First-principles data

Crystal & Space group & System & Functional & Remark & Result \\
\hline
Mg at an Ta site in a-Ta$_{50}$N$_{32}$O$_{18}$ & - & sample mean, one value per site & DFT-r2SCAN & a learned potential made the glass & atoms-in-molecules (AIM) charge on Mg 1.66 e; Bader volume of Mg 4.8 Å^3; Mg magmom 0.0 μ_B; first-neighbour distance of the Mg atom 2.04 Å \\
an isolated pair of neutral Al and Xe atoms & - & lowest electronic state found, head-on collision, by centre-of-mass energy & scalar-relativistic MP2 & not checked against measurements & r$_{min}$(E = 1 eV) 2.496 Å; r$_{min}$(E = 3 eV) 2.148 Å; r$_{min}$(E = 10 eV) 1.778 Å; r$_{min}$(E = 30 eV) 1.450 Å; r$_{min}$(E = 100 eV) 1.083 Å; r$_{min}$(E = 300 eV) 0.804 Å \\
a-Si$_{3}$N$_{4}$ surface bearing 4.3 NH$_{2}$ groups and 4.3 NH groups per nm² & - & reaction [C2H3O2]* + Mo(CO)6 → [C2H3O2]Mo(CO)5* + CO at a full inhibitor layer of acetic acid (bound by AcOH + NH2* → C2H3O2* + NH3; 4.3 per nm²), lateral cell area 1.16 nm², under 10 Pa of gas & transition-state theory on ωB97M-V//r²SCAN+rVV10 & not checked against measurements; its edge-sharing tetrahedra may be unusually reactive; one patch of a glass that a learned potential made; the slab has a lower form; with estimated vibrations & log10(net TOF / s⁻¹) at 150 °C, without competing reactions -9.1; log10(net TOF / s⁻¹) at 250 °C, without competing reactions -7.4; log10(net TOF / s⁻¹) at 350 °C, without competing reactions -6.3 \\
gaseous BF2(OH) & - & name: difluoro(hydroxy)borane & r²SCAN-D4//ωB97X-D3(BJ) & not checked against measurements & IP_vert 13.52 eV; adiabatic ionization energy 12.66 eV \\
amorphous InGaZnO4 (cooled at 270 K/ps) & - & O atom (bonded to 1 In, 2 Ga and 1 Zn; to 2 In and 1 Ga without the defect; 2.57 Å from the defect) at an O vacancy holding one H (charge -1; as H on metal; the missing O was bonded to 2 In and 1 Ga; nearest metals Zn at 1.5 Å, In at 1.9 Å, Zn at 2.1 Å, Zn at 2.6 Å and Ga at 3.0 Å) & DFT-r2SCAN & such values missed their lab check; a learned potential made the glass; metals trap two of the electrons, and in HSE06 such forms are almost never as stable as charge +1; includes a lasting rearrangement of the glass & C_Q (e²qQ/h) of ¹⁷O -1.77 MHz; asymmetry parameter η of the electric field gradient tensor 0.80 \\
an extra Ru atom in hydrogenated amorphous silicon nitride (SiN:H) with 20% H & - & mean over cells' lowest sites & DFT-r2SCAN & not checked against measurements; the glass is a bond-switching model; charge or spin leaves the guest in some cells; an electronic state is unsure; the guest binds to a flaw of the glass in some cells; inside a band & transition level (4+/3+) above E$_{v}$ -0.98 eV; triple donor level (3+/2+) above E$_{v}$ -0.40 eV \\
amorphous Ga-Zn mixed oxide with a molar Ga-to-Zn ratio of 2:1 & - & Ga atom (bonded to 5 O; 3.57 Å from the defect) at an O vacancy (charge 0; the missing O was bonded to 3 Ga; nearest metals Ga at 1.6 Å, Ga at 1.7 Å, Ga at 2.4 Å, Ga at 2.8 Å and Zn at 3.1 Å) & HSE06 on r²SCAN geometries & such values missed their lab check; a learned potential made the glass; includes a lasting rearrangement of the glass & quadrupole interaction constant C_Q of the ⁷¹Ga nucleus 14.0 MHz \\
4H-SiC & P63mc & interstitial Ar & G₀W₀@r²SCAN + r²SCAN relaxation energies & the carriers may be the host's own; a lower state may be missing; the host's gap may be too narrow; not converged with the cell's size; not checked against measurements & double donor level (2+/+) above E$_{v}$ 1.47 eV; donor level (+/0) above E$_{v}$ 1.67 eV \\